CsScMnBr6 (P312) was studied in DD-r2SCANH, where its maximum site-projected spin moment equals 4.625 μB.
Within PBEsol+U, LaCrCl2F4 (I4/mmm) (spin-polarized, FM) is found to have a maximum site-projected spin moment of 2.900 μB.
Within DFT-LDA, SrVF6 (R-3m) (same cell size and shape as BaVF6) is found to have a maximum site-projected spin moment of 0.926 μB.
Within hybrid DFT (HSE06), manganese selenide (P63/mmc) (remark: not the ground state; doubtful: it relaxed to a cell whose proportions differ from the given one's by over 8%) is found to have a maximum site-projected spin moment of 4.581 μB.